Calculated properties

We ran AM05 on yttrium indium oxide in R32, no. 155 (remark: doubtful) and found that its hole mass (harmonic mean over directions) is 2.148 m_e.

When Sc2InGaO6 in R3 (-0.75% biaxial strain in the (0001) plane) is calculated with GGA-PBE (remark: doubtful), the hole mass (harmonic mean over directions) is 1.924 m_e.

We ran PW91 on Y2ScInN4 in I-4m2 (+4.5% biaxial strain in the (001) plane) (remark: doubtful) and found that its hole mass (harmonic mean over directions) is 0.359 m_e.

We ran GGA-PBEsol on a sheet of HfTe2I2 and found that its hole mass (harmonic mean over directions) is 1.303 m_e.

When H2PbCo2As2O10 in C2/m is calculated with GGA-PBE (remark: doubtful), the hole mass (harmonic mean over directions) is 6.167 m_e.

We ran rev-vdW-DF2 on Pb4S2SeTe in Pmm2, no. 25 (remark: doubtful: the gap is so narrow that the bands may be inverted) and found that its hole mass (harmonic mean over directions) is 0.360 m_e.

When Fe2GeS2Se in Pc, no. 7 (-1.6% uniaxial strain along [001]) is calculated with AM05 (remark: doubtful), the hole mass (harmonic mean over directions) is 0.559 m_e.

When KSb2NbO6 in P4mm, no. 99 is calculated with r2SCAN+rVV10 (remark: doubtful), the hole mass (harmonic mean over directions) is 6.022 m_e.

We ran LDA on SrPbZr2O6 in Pmm2, no. 25 (remark: doubtful) and found that its hole mass (harmonic mean over directions) is 1.826 m_e.

When a sheet of W2S3Se (-1% biaxial strain in its plane) is calculated with GFN1-xTB (tight binding), the hole mass (harmonic mean over directions) is 0.728 m_e, the energy relative to the unstrained cell is 2.578 meV/atom and the mean in-plane stress, positive in tension is -1.404 N/m.

We ran GFN1-xTB (tight binding) on PbSi3C4 in Cm, no. 8 (on the lattice of SnSi3C4) (remark: doubtful) and found that its hole mass (harmonic mean over directions) is 2.436 m_e.

We ran rev-vdW-DF2 on Sn2AsBr in Pmn2_1, no. 31 (+2% biaxial strain in the (010) plane, other dimensions held) and found that its hole mass (harmonic mean over directions) is 0.396 m_e, its energy relative to the unstrained cell is 3.933 meV/atom and its mean in-plane stress, positive in tension is 1.077 GPa.